First-principles data

Calculations on orthorhombic Al20P15Si4 [Pmma, no. 51] with r2SCAN, for the best-conducting or the mean polarisation (remark: above a zero of ε1 at 1.25 eV that is too damped to count) yield a lowest plasmon energy (best-conducting or mean polarization) of 17.15 eV.
Calculations on rhombohedral PZO [R3c, no. 161] (gap: G0W0, wavelength: 589, thickness: 500) with G0W0@r2SCAN yield a computed G0W0 band gap to which the spectrum is shifted of 4.47 eV.
Calculations on trigonal CuNiTe2 [P-3m1, no. 164] with r2SCAN yield a cell volume per atom of 19.4 Å³/atom.
With r2SCAN, we obtain for orthorhombic B2CTb [Pbam, no. 55] a room-temperature resistivity of 33.3 μΩ cm.
With r2SCAN+rVV10, we obtain for orthorhombic AlBa3Sb3 [Cmce, no. 64] a magnetic moment of 0.00 μB per atom.
With r2SCAN+rVV10, we obtain for cubic Cu3In [Pm-3m, no. 221] a ΔEf of 0.01 eV/atom.
Calculations on trigonal AlCsHg2Te4 [P3121, no. 152] with r2SCAN yield a ΔEf of -0.59 eV/atom.
With HSE06, we obtain for monoclinic B4O12Si3 [C2, no. 5] a computed smallest direct band-gap energy Eg,dir of 8.26 eV.
With r2SCAN+rVV10, we obtain for LiCaAlN2 [P21/c] a D_calc of 3.00 g cm⁻³ and a cohesive energy Ec of 4.71 eV/atom.
Calculations on Y3Ni3InSb2 [Imm2] with r2SCAN yield a ΔEf of -0.76 eV/atom.
Calculations on rhombohedral AuBa3Sn33 [R3m, no. 160] with r2SCAN yield a minimum optical vibrational frequency of 32 cm⁻¹, a highest Γ-point phonon frequency without LO–TO splitting of 176 cm⁻¹ and a frequency ω for in-phase motion of barium and its periodic copies of 50 cm⁻¹.
Calculations on Sm3InS [Pnma] with r2SCAN+rVV10 (remark: 4f moments left out; the magnetic order is undecided) yield a magnetic moment of 0.19 μB per atom.